[B2GP-PLYP-D3(BJ)//ωB97X-D3(BJ)] gas-phase ion-pair formation e⁻ + Ru(allyl)Br(CO)3 → Ru(allyl)Br(CO)2⁻ + CO⁺ + e⁻ (remark: not checked against measurements): thermochemical threshold energy at 0 K = 13.57 eV
[CCSD(T)//ωB97X-D3(BJ)] the gas-phase ion-pair formation e⁻ + WF(NH2) → W(NH2)⁺ + F⁻ + e⁻ (remark: not checked against measurements; a ground state's spin is unsure): thermochemical threshold energy at 0 K = 9.53 eV